Simulation summary

| formula | system | method | remark | result |
|---|---|---|---|---|
| a-Si3N4 with 4.3 NH2/nm² and 4.3 NH/nm² | reaction [C2H4S2]H* + MoO2Cl2 → [C2H4S2]MoO2Cl* + HCl at a full inhibitor layer of 1,2-ethanedithiol (bound by ethanedithiol + NH2* → C2H5S2* + NH3; 3.4 per nm²), 1.16 nm² supercell, gas pressure 10 Pa | transition-state theory on ωB97M-V//r2SCAN+rVV10 | not checked against measurements; its edge-sharing tetrahedra may be unusually reactive; one patch of a glass that a learned potential made; the reference layer relaxed to a lower form; the slab has a lower form; with estimated vibrations | log10 of the net rate per site in s⁻¹, ignoring competing reactions (250 °C) -4.3; log10 of the net rate per site in s⁻¹, ignoring competing reactions (400 °C) -3.5; log10 of the net rate per site in s⁻¹, ignoring competing reactions (550 °C) -3.0 |
| bare Ru(0001) slab | reaction Ta(NMe2)5 → C10H29N5Ta* + H* (by C-H scission; Ta(NMe2)5 = pentakis(dimethylamido)tantalum) at a full inhibitor layer of (dimethylamino)trimethylsilane (bound by SiMe3(NMe2) → SiC5H14N* + ½ H2; 1.9 per nm²), less one molecule per cell,, 1.57 nm² supercell, gas pressure 10 Pa | transition-state theory on rev-vdW-DF2//r2SCAN+rVV10 | not checked against measurements; assumes that the H is carried off; with estimated vibrations | log10 of the net rate per site in s⁻¹, ignoring competing reactions (150 °C) -0.4; log10 of the net rate per site in s⁻¹, ignoring competing reactions (250 °C) -1.5; log10 of the net rate per site in s⁻¹, ignoring competing reactions (350 °C) -2.2 |